Calculated properties

A vacancy of O next to a vacancy of O in monoclinic ZrO2 (P21/c) (charge 0, on the O site with 4 Zr at 2.15 to 2.27 Å) was studied in r²SCAN (remark: such values missed their lab check, which had only other elements), where its initial-state Zr 3d binding-energy shift from the perfect crystal (mean over 2 atoms 1.8 Å from the defect's centre) equals -0.60 eV, its initial-state Zr 3d binding-energy shift from the perfect crystal (mean over 2 atoms 3.0 Å from the defect's centre) equals -0.44 eV, its initial-state Zr 3d binding-energy shift from the perfect crystal (one atom 3.3 Å from the defect's centre) equals -0.22 eV and its initial-state Zr 3d binding-energy shift from the perfect crystal (one atom 3.4 Å from the defect's centre) equals -0.22 eV.
Within r²SCAN, the (V$_\text{O}$–Si$_\text{Hf}$) defect complex in ordered Hf$_{0.5}$Zr$_{0.5}$O$_{2}$ (Pc) (ferroelectric orthorhombic phase with alternating (001) planes of Hf and Zr, q = +2, at the O site neighboring 2 Hf at 2.04–2.14 Å and 1 Zr at 2.17 Å) (remark: such values missed their lab check, which had only other elements) is found to have an initial-state Zr 3d binding-energy shift from the perfect crystal (one atom 2.8 Å from the defect's centre) of 0.50 eV and an initial-state Zr 3d binding-energy shift from the perfect crystal (one atom 3.7 Å from the defect's centre) of 0.66 eV.